DFT results

crystal; symmetry; system; method; result
C16H4Br4N4; P-1; -; rVV10; "Hill shear modulus 7.31 GPa; E_VRH 19.34 GPa; Voigt-Reuss-Hill Poisson ratio ν_VRH 0.323"
W2TiTa2C5; R3m; -; SevenNet-l3i5 (machine-learned potential); formation energy from the elements -0.39 eV per atom
CCl3F3Sn; C2/m; -; r²SCAN+D3(BJ); "mass per unit volume 2.591 g/cm^3; mean nearest-neighbour (NN) spacing 1.811 Å; lattice parameter along the a axis 12.53 Å; b 9.082 Å; unit-cell edge length c 6.628 Å; β angle of the conventional unit cell 91.63 degrees"
Hf2Zr2NbS10; P3m1; at 1 GPa; r²SCAN+D3(BJ); "lattice parameter along the a axis 3.578 Å; unit-cell edge length c 28.70 Å; mass per unit volume 4.974 g/cm^3; mean nearest-neighbour (NN) spacing 2.528 Å; shortest center-to-vertex distance in the Nb coordination polyhedron 2.512 Å; maximum distance from Nb to its first-shell neighbors 2.512 Å"
ZrCo5NiGe6; Cmm2; (010)-plane biaxial strain: -2%; PBEsol+DMFT; calculated energy gap 0.00 eV
Zr3W2; I4/mmm; -0.8% uniaxial strain along [001]; DFT (r2SCAN); "electronic DOS in a window of about ±0.2 eV centered on the Fermi energy 1.397 states/eV per atom; E(ε) − E(0) 0.329 meV/atom; axial stress under uniaxial loading (tensile positive) -0.540 GPa"
TiAuAl; P63/mmc; (10-10)-plane biaxial strain: +1.5%; DFT (LDA); electronic DOS in a window of about ±0.2 eV centered on the Fermi energy 0.984 states/eV per atom
Ga4B4As6BiSb; Pm; -; DFT (r2SCAN); volume per atom 19.6 Å³/atom